Computed values

When Ge2H12B2N2 (P21/c) is calculated with GW (G₀W₀@r2SCAN), the computed smallest direct gap is 6.584 eV.

When cubic MnCo$_{7}$ (Im$\bar{3}$m) is calculated with r²SCAN, the volume is 11.3 Å³ per atom.

When hexagonal Sc$_{2}$N (P6$_{3}$mc) is calculated with rSCAN (remark: doubtful: it includes the strain energy of another functional's geometry), the formation energy is -1.45 eV per atom.

When monoclinic BeMg$_{2}$Zn$_{2}$SeTe$_{4}$ (Cm) is calculated with HSE, the computed smallest direct gap is 2.274 eV.